r²SCAN+rVV10 predicts that an F atom (bonded to 3 Rh of the surface; one of 2 alike) of reacted ClF3 (split into Cl (on Rh) and 3 × F (on Rh)) on Rh(111) (clean surface) (coverage = 1.01/nm2) (remark: other products may be lower) has a shortest bond length F-Rh (to the surface) of 2.17 Å, a longest bond length F-Rh (to the surface) of 2.29 Å and a height above the adsorbate-free surface's top heavy atom of 1.6 Å.